First-principles data

Within r2SCAN+D3(BJ)-ATM, a neutral Cu vacancy (site 2 of 2) in PtCuAl in P-3m1 (36-atom cell, from the pure elements) (remark: doubtful) is found to have a formation energy of 0.06 eV. Within r2SCAN meta-GGA, Ge substituting for P (next to 1 B) in GaBPSb in Cm (1 out of 6) is found to have a lattice constant a of 19.66 Å, a lattice constant b of 3.728 Å, a lattice constant c of 6.665 Å, a mean distance from the doped site to its nearest neighbour of 2.045 Å and a change in volume per atom of 0.886 %.